Simulation summary

HSEsol run on rhombohedral Ag3 Mg4 Sn1 (11-20) in R-3m, film thickness 7.1 Å finished: work function Φ = 3.9 eV
DFT-PBEsol run on tetragonal C3 Ge1 in P-4m2 finished: G_Hill = 230.5 GPa, Hill-averaged Young's modulus = 539.1 GPa, ν_VRH = 0.169, isotropic aggregate V_P = 10.49 km/s, polycrystalline transverse sound velocity = 6.616 km/s, Debye characteristic temperature from elastic data = 1059 K
MS-PBEl run on monoclinic N2 Sc4 Se3 in C2/m, neutral Sc-site vacancy (V_Sc) (11-fold site), periodic cell with 27 atoms (remark: doubtful: the moment doesn't fit the electron count, so bands are partly filled on this k-mesh) finished: cell spin magnetic moment = 1.366 μB, maximum site-projected spin moment = 0.505 μB
DFT-r2SCAN run on B-Ta2O5 (001) in C2/c, film thickness 10.7 Å finished: ionisation energy = 8.7 eV